Formula; Symmetry; Case; Theory; Result
YFeSi; P4/nmm; -; PBE; electronic DOS in a window of about ±0.2 eV centered on the Fermi energy 0.909 states/eV per atom
AuGaZr2O6; Pmm2; -; PBEsol; calculated VBM–CBM gap 0.59 eV
HfTi3Si4; Pmmm; +0.5% biaxial strain in the (010) plane; PBEsol; "longest Hf–X distance (X = first-shell neighbor) 2.883 Å; ε_⊥ (normal to the (010) plane) -0.669 %"
HfNiSi2; Pmm2; -; PBE; electronic DOS in a window of about ±0.4 eV centered on the Fermi energy 0.406 states/eV per atom